Computed values

Q: What does LDA give for the neutral argon interstitial in sodium hexafluorozirconate [P3̄1m] (27-atom cell, from the pure elements) (remark: doubtful: it includes the strain energy of another functional's geometry)?
A: The formation energy is 1.2 eV.

Q: What does HSE06 give for MgCa₄ [I4/m]?
A: The theoretical band gap is 0.0 eV.

Task: estimate the r2SCAN result for Cr₂CoSe₄ [C2/m].
Answer: volume 19 Å³ per atom

Q: What does r2SCAN give for Ru substituting for V in Cu3V2O8 [P21/c] (1 in 4) (remark: not the ground state; doubtful)?
A: The lattice constant a is 6.296 Å, the lattice constant b is 7.960 Å, the lattice constant c is 6.410 Å, the mean distance from the doped site to its 4 nearest neighbours is 1.792 Å and the change in volume per atom is 0.900 %.